amorphous Ga-Zn oxide (Ga:Zn = 1:2), Ga atom (bonded to 4 O; 3.61 Å from the defect) at interstitial H (charge -1; as a hydroxyl; nearest metals Zn at 2.5 Å, Zn at 2.7 Å, Zn at 2.8 Å, Ga at 2.9 Å and Ga at 3.0 Å) by DFT-r2SCAN (remark: such values missed their lab check; a learned potential made the glass; it may ionize in a larger cell; metals trap two of the electrons, and in HSE06 such forms are almost never as stable as charge +1) -> gallium-71 quadrupolar coupling C_Q 31.1 MHz, quadrupolar asymmetry 0.73
amorphous In-Ga-O with In:Ga = 1:2, Ga atom (bonded to 4 O; to 5 O without the defect; 3.72 Å from the defect) at an O vacancy (charge 0; the missing O was bonded to 2 In and 2 Ga; nearest metals Ga at 1.8 Å, In at 1.8 Å, Ga at 2.2 Å, In at 2.8 Å and Ga at 3.5 Å) by DFT-r2SCAN (remark: such values missed their lab check; a learned potential made the glass; includes a lasting rearrangement of the glass) -> gallium-71 quadrupolar coupling C_Q 16.8 MHz, quadrupolar asymmetry 0.77
amorphous InGaZnO₄, Ga atom (neighbours O at 1.81, 1.86 and 1.88 Å; H at 1.58 Å; nearest metal Ga at 3.17 Å; 1.58 Å from the defect) at an O vacancy holding one H (charge +1; as H on metal; the missing O was bonded to 1 In, 1 Ga and 1 Zn; nearest metals Ga at 1.8 Å, Zn at 2.1 Å, In at 2.4 Å, Zn at 3.0 Å and Ga at 3.5 Å) by DFT-r2SCAN (remark: such values missed their lab check; a learned potential made the glass; includes a lasting rearrangement of the glass) -> gallium-71 quadrupolar coupling C_Q -12.8 MHz, quadrupolar asymmetry 0.63
a-In–Ga–Zn–O with cation ratio In:Ga:Zn = 1:3:2, Ga atom (bonded to 4 O; 2.11 Å from the defect) at an O vacancy holding one H (charge +1; as H on metal; the missing O was bonded to 2 Ga and 1 Zn; nearest metals Ga at 1.7 Å, Zn at 1.9 Å, Ga at 2.1 Å, Ga at 2.9 Å and In at 3.5 Å) by LAK on r2SCAN geometries (remark: such values missed their lab check; a learned potential made the glass) -> gallium-71 quadrupolar coupling C_Q 24.4 MHz
amorphous Ga-Zn oxide (Ga:Zn = 2:1), Ga atom (neighbours O at 1.85, 1.87 and 1.92 Å; H at 1.58 Å; nearest metal Zn at 2.81 Å; 1.58 Å from the defect) at an O vacancy holding one H (charge +1; as H on metal; the missing O was bonded to 2 Ga and 1 Zn; nearest metals Ga at 1.8 Å, Zn at 2.2 Å, Ga at 2.8 Å, Ga at 3.1 Å and Ga at 3.3 Å) by HSE06 on r2SCAN geometries (remark: such values missed their lab check; a learned potential made the glass) -> gallium-71 quadrupolar coupling C_Q 19.9 MHz, quadrupolar asymmetry 0.73
amorphous Ga₂O₃, Ga atom (bonded to 5 O at 1.87 to 2.06 Å), sample 1, generated by quenching, no defect introduced by HSE06 on r2SCAN geometries (remark: such values missed their lab check; a learned potential made the glass) -> gallium-71 quadrupolar coupling C_Q -11.4 MHz
amorphous In-Ga-Zn oxide (In:Ga:Zn = 2:1:1), Ga atom (neighbours O at 1.87, 1.87 and 1.89 Å; H at 1.54 Å; nearest metal In at 3.00 Å; 1.54 Å from the defect) at interstitial H (charge -1; as H on metal; nearest metals Ga at 1.5 Å, In at 2.3 Å, In at 2.9 Å, In at 3.1 Å and In at 3.3 Å) by DFT-r2SCAN (remark: such values missed their lab check; a learned potential made the glass; usually not the lowest form at this charge; includes a lasting rearrangement of the glass; the sign means little, as η is near 1) -> gallium-71 quadrupolar coupling C_Q 28.9 MHz, quadrupolar asymmetry 0.97
amorphous In-Ga oxide (In:Ga = 1:5), Ga atom (bonded to 4 O and 1 H; to 5 O without the defect; 1.75 Å from the defect) at an O vacancy holding one H (charge +1; as H on metal; the missing O was bonded to 3 Ga; nearest metals Ga at 1.8 Å, Ga at 1.8 Å, Ga at 2.2 Å, Ga at 3.5 Å and Ga at 3.9 Å) by HSE06 on r2SCAN geometries (remark: such values missed their lab check; a learned potential made the glass) -> gallium-71 quadrupolar coupling C_Q -24.3 MHz
amorphous In-Ga-O with In:Ga = 1:1, Ga atom (bonded to 4 O at 1.83 to 1.86 Å), sample 1, generated by quenching, no defect introduced by HSE06 on r2SCAN geometries (remark: such values missed their lab check; a learned potential made the glass; the sign means little, as η is near 1) -> gallium-71 quadrupolar coupling C_Q -18.1 MHz